- TiGeO₄ (space group Cmmm, orthorhombic): G0W0 with spin-orbit coupling computed band-gap energy 3.19 eV
- Cu₆CoO₈Cl (space group Fm3̄m, cubic): r2SCAN+U magnetic moment 0.00 μ_B/atom